Computed values

With r²SCAN ΔSCF on r²SCAN+rVV10 geometries, we obtain for a surface Hf atom (bonded to 4 O and 2 F, and to As of the adsorbate; 1.0 Å below the adsorbate-free surface's top heavy atom) beside intact adsorbed AsH3 on fluorinated m-HfO2(001) with 7.6 bridging F/nm² (coverage 0.95 per nm²) (remark: its lab check passed, but had no case like this; one of several forms of this termination; the surface is metastable, as it has a lower form; less sure for a transition metal in a compound) a ΔBE(Hf 4f7/2) vs. the substrate peak of 0.02 eV, an initial-state component of the Hf 4f7/2 binding energy shift with respect to the substrate line of -0.17 eV and a relaxation contribution to the Hf 4f7/2 chemical shift with respect to the substrate peak of 0.19 eV.